DFT (PBEsol) predicts that Cd<sub>4</sub>BeSe<sub>2</sub>S<sub>3</sub> (space group C2, No. 5) has a directional harmonic mean hole mass ⟨1/m<sub>h</sub>*⟩⁻¹ of 0.282 mₑ, a VRH shear modulus G of 21.83 GPa, a Hill-averaged Young's modulus of 58.67 GPa, a maximum phonon frequency at Γ (simulation cell) of 522.5 1/cm, a formation energy referenced to the I-4 phases of BeCd<sub>4</sub>Se<sub>5</sub> and BeCd<sub>4</sub>S<sub>5</sub> of 4.266 meV per atom and a Voigt-Reuss-Hill Poisson ratio ν<sub>VRH</sub> of 0.344. PET-OMAD-S (machine-learned potential) gives InScSr (space group P4/nmm, No. 129) a c<sub>44</sub> of 15.74 GPa, a Voigt-Reuss-Hill Poisson ratio ν<sub>VRH</sub> of 0.276, a polycrystalline longitudinal elastic wave velocity v<sub>l</sub> of 3.605 km s⁻¹, a polycrystalline shear wave velocity of 2.004 km s⁻¹ and an elastic Debye temperature θ<sub>D</sub> of 211.4 K. DFT (PBEsol) gives H<sub>i</sub><sup>0</sup> in ZnFr<sub>2</sub>Te<sub>2</sub> (space group C2/c, No. 15) (30-atom supercell) a net spin magnetization integrated over the cell of 1 Bohr magnetons and a highest spin moment of any atom of 0.569 Bohr magnetons. sX-LDA gives CdCuAgGeSe<sub>4</sub> (space group C2, No. 5) a calculated energy gap of 0.76 eV. DFT (PBEsol) gives monoclinic AgBaAsTe₃ (space group P2₁/m) a ΔH<sub>f</sub> of -0.59 eV per atom. DFT-LDA predicts that a (10-10) slab of Sn<sub>6</sub>CuNi (space group R-3, No. 148) (film thickness 8.9 Å) (remark: doubtful: it includes the strain energy of another functional's geometry) has a surface energy per unit area of 0.67 J/m^2. N12 gives ordered Hf<sub>2</sub>Pt<sub>2</sub>Al<sub>0.5</sub>In<sub>0.5</sub>Sb (space group I-4, No. 82) an average volume per atom of 20.3 Å³/atom. r2SCAN meta-GGA gives a (100) film of Y2AuSi2 (about 10 Å thick (on the ordered crystal's own axes), with La for the outermost Y) a density of states N(E) averaged over approximately E<sub>F</sub> ± 0.2 eV of 0.526 states/eV per atom.